First-principles data

Q: What does r2SCAN give for La2Pd4GaAl3 (P-4m2) (-1.2% uniaxial strain along [001])?
A: The ⟨ε$_{⊥}$⟩ is 0.539 %.

Task: estimate the r2SCAN result for Rh$_{3}$NiGa$_{2}$ (#164) (ε_[1$\bar{1}$00] = -3%, uniaxial).
Answer: ⟨ε$_{⊥}$⟩ 1.057 %